First-principles data

[DFT-r2SCAN] TaZr2B6 (space group P6/mmm): cell volume per atom = 9.8 Å^3/atom
[PET-OMat-S (machine-learned potential)] ThCu2Sb2 (space group P-3m1): ΔEf = -0.37 eV per atom
[DFT-PBEsol] AgFr2AsCl6 (space group Fm-3m), (001) plane strained biaxially by +2.4%, remaining dimensions unchanged: lowest q = 0 optical phonon frequency ν_opt (minus sign if imaginary) = 35.64 cm^-1, mean clamped-ion dielectric constant = 5.091, directionally averaged long-wavelength refractive index = 2.256, refractive index difference ne − no = 0.063
[optPBE-vdW] PbK2Br4 (space group C2/m) (remark: doubtful: it relaxed to a cell whose proportions differ from the given one's by over 8%): ΔEf = -1.68 eV per atom
[vdW-DF] PtSnTi2Se8 (space group P2/m): ΔEf = -0.71 eV per atom
[DFT-r2SCAN] Sn2AuNi2 (space group P3m1), 3 GPa: lowest q = 0 optical phonon frequency ν_opt (minus sign if imaginary) = 67.55 cm^-1
[DFT-r2SCAN] GaPdSrBa (space group R3m): electron-phonon resistivity at 300 K = 84.0 μΩ cm
[r²SCAN+SOC] AgBa2LiBr6 (space group R3): ΔEf = -2.01 eV per atom
[r²SCAN+D3(BJ)-ATM] ZnSrOTe (space group P6_3mc): total (electronic + ionic) dielectric constant = 10.7
[DFT-HSE06] Al2In4N5Sb (space group P3m1): calculated band gap Eg = 0.00 eV
[DFT (LDA)] MgCu3In2 (space group P-3m1): electronic DOS in a window of about ±0.2 eV centered on the Fermi energy = 0.279 states/eV per atom
[DFT-PBEsol] AuAgSr2O4 (space group C2/m): cell volume per atom = 15.3 Å^3/atom
[DFT-PBEsol] Zn2Cu4SiGeS8 (space group Pm): lowest q = 0 optical phonon frequency ν_opt (minus sign if imaginary) = 62.04 cm^-1
[DFT-PBEsol] HgZnO2 (space group C2/c), ε_biax = -3% in the (001) plane (remark: without LO-TO splitting): ω_max(Γ) = 617 cm^-1
[r²SCAN+D3(BJ)] Sn3GeO8 (space group Immm) (remark: doubtful: it includes the strain energy of another functional's geometry): ΔEf = -1.88 eV per atom
[DFT-HSE06] β-Si3N4: calculated band gap Eg = 5.79 eV [experimental value: Si3N4 (amorphous): band gap 5.0 eV (298 K)]